hexagonal GaPt2Sc (space group P63/mmc)
functional: r2SCAN+D3(BJ)-ATM
mean atomic volume: 16.9 A^3/atom

trigonal WVN (space group P31m)
functional: DFT (PBEsol)
heat of formation: -0.69 eV per atom

tetragonal Nb2TaN3 (space group P4/mmm)
functional: WC
mean density of states in a window of roughly ±0.2 eV centred on EF: 0.779 states/eV per atom

PdSnSe4 (space group C2/m)
functional: HSE06+D3(BJ)
remark: without LO-TO splitting
highest Γ-point phonon frequency: 265 cm-1

monoclinic LuSeO3F (space group P21/m)
functional: mBEEF
remark: doubtful: it includes the strain energy of another functional's geometry
heat of formation: -2.61 eV per atom

NaMnSb (space group P4/nmm)
functional: hybrid DFT (HSE06)
remark: not the ground state
heat of formation: -0.41 eV per atom

cubic ZnCo2Fe (space group Fm-3m)
functional: DFT (PBEsol)
remark: without LO-TO splitting
highest Γ-point phonon frequency: 275 cm-1

trigonal Cd5ZnSe2Te4 (space group P3m1)
functional: AM05
remark: doubtful: the gap is so narrow that the bands may be inverted
electron effective mass: 0.05 m₀

tetragonal CaCu2GeTe4 (space group I-42m), (100) in-plane biaxial strain of -2.4%, no out-of-plane cell relaxation
functional: GAM
E(ε) − E(0): 9.104 meV per atom
mean in-plane normal stress in the tension-positive convention: -1.767 GPa

monoclinic Al3CuCo2Ca3Sr3 (space group Cm)
functional: WC
mean density of states in a window of roughly ±0.4 eV centred on EF: 0.857 states/eV per atom

zinc-blende AlP, +0.5% (110) biaxial strain
functional: DFT (PBEsol)
E(ε) − E(0): 0.547 meV per atom
mean in-plane normal stress in the tension-positive convention: 0.869 GPa

tetragonal PbMnAg2Te4 (space group I-42m)
functional: SevenNet-l3i5 (machine-learned potential)
elastic modulus C44: 9.69 GPa
Poisson's ratio νH in the Hill approximation: 0.396
polycrystalline P-wave velocity: 2.652 km s⁻¹
polycrystalline transverse sound velocity: 1.100 km s⁻¹
θD from elastic constants: 113.7 K